In3AlAs3Sb (space group Pmm2, #25) (at 2 gigapascals) was studied in BEEF-vdW, where its average volume per atom equals 28.8 Å³/atom.